formula, space group, theory, result
Cs₂RbBiF₆ (cesium rubidium bismuth fluoride), Fm3̄m, r²SCAN, ρ_calc 4.74 g cm⁻³; E_coh 3.79 eV per atom
Cs₂LiCo₃F₁₂ (cesium lithium cobalt fluoride), R3̄m, r²SCAN, heat of formation -2.57 eV per atom
CrB-type CoTh, -, r²SCAN, net magnetic moment μ 0.00 Bohr magnetons per atom
CsHS₂V₂, P3̄m1, r²SCAN+rVV10, calculated band gap Eg 0.61 eV
RbNaIn₂Te₄ (rubidium sodium indium telluride), P4/nbm, r²SCAN+rVV10, atomic volume 33.5 Å³/atom
Hf₆Co₈Ir₈Si₇ (hafnium cobalt iridium silicide), Fm3̄m, r²SCAN, maximum local magnetic moment 1.24 Bohr magnetons; magnetization 0.00 T; spin polarization ratio at the Fermi energy (absolute value) 0.0 %; energy advantage of parallel spin alignment over the best alternative arrangement -48 meV per magnetic atom
Ag₂CuTaSe₄ (silver copper tantalum selenide), P4̄2m, r²SCAN+rVV10, heat of formation -0.48 eV per atom
Ni3S2, P213, r²SCAN, net magnetic moment μ 0.00 Bohr magnetons per atom